formula, symmetry, case, theory, result
PdAgN2, R-3m, on the lattice of PdAgO2, TM, average DOS within approximately ±0.2 eV of the Fermi level 0.957 states/eV per atom; average v_F 2.207 10⁵ m/s
HfZn2Ge, P4/mmm, -, DFT (LDA), average DOS within approximately ±0.2 eV of the Fermi level 0.333 states/eV per atom; average v_F 7.578 10⁵ m/s
tetragonal VTaSi2Sb2, "P4mm, no. 99", -, WC, average DOS within approximately ±0.2 eV of the Fermi level 0.258 states/eV per atom
cubic intermetallic Nb3Ru, "Fm-3m, no. 225", -, HISS, average DOS within approximately ±0.2 eV of the Fermi level 0.502 states/eV per atom; average v_F 5.607 10⁵ m/s